formula & case & theory & remark & result \\
\hline
reaction Ru(PhEt)(chd)* → Ru(cyclo[CH2CHCHCHCHCH])(PhEt)* + H* on Ru(0001) precovered with 1.3 PhEt per nm² & 1.59 nm² cell, PhEt: ethylbenzene, chd: 1,3-cyclohexadiene & harmonic transition-state theory on optB88-vdW//rev-vdW-DF2 & the same calculation in rev-vdW-DF2 missed its lab check on clean surfaces' barriers; any barrier to entering the layer is left out; may be too fast, as any rise to the separated fragments isn't counted & log₁₀ of the reaction probability per gas-surface collision at 300 °C, without blocking by the layer 0.0 \\
*BH$_{3}$ → *BH$_{2}$ + *H on Rh(111) predosed with chlorine to 7.0 atoms nm⁻² & lateral cell area: 1.01 nm² & harmonic transition-state theory on optB88-vdW//rev-vdW-DF2 & the same calculation in rev-vdW-DF2 missed its lab check on clean surfaces' barriers; any barrier to entering the layer is left out & log₁₀ of the reaction probability per gas-surface collision at 300 °C, without blocking by the layer 0.0 \\
*MoF$_{6}$ → *MoF$_{5}$ + *F on Mo(110) predosed with fluorine to 10.7 atoms nm⁻² & lateral cell area: 1.12 nm² & harmonic transition-state theory on optB88-vdW//rev-vdW-DF2 & the same calculation in rev-vdW-DF2 missed its lab check on clean surfaces' barriers; the layer has a lower arrangement that the search missed; the layer rearranges into a higher form than its reference, and a lower one may exist; any barrier to entering the layer is left out; DFT didn't follow the whole path; may be too fast, as any rise to the separated fragments isn't counted & log₁₀ of the reaction probability per gas-surface collision at 300 °C, without blocking by the layer 0.0 \\
*IrF$_{6}$ → *IrF$_{5}$ + *F on Ir(111) predosed with aluminum to 11.6 atoms nm⁻² & lateral cell area: 1.03 nm² & harmonic transition-state theory on optB88-vdW//rev-vdW-DF2 & the same calculation in rev-vdW-DF2 missed its lab check on clean surfaces' barriers; the surface itself rearranges; the search may have missed a lower arrangement of the layer; no saddle was found on the path; may be too fast, as any rise to the separated fragments isn't counted; further bonds break past the saddle & log10 of the reaction probability per incident gas molecule at 300 °C 0.0 \\